CsMn4Cl9 (I41/a): theory against experiment

### Density
| source | value | notes |
|---|---|---|
| r2SCAN+U+rVV10 | 3.23 g/cm³ | calculated |
| experiment | 3.22 g/cm³ | X-ray density |
| experiment | 3.26 g/cm³ | pycnometric |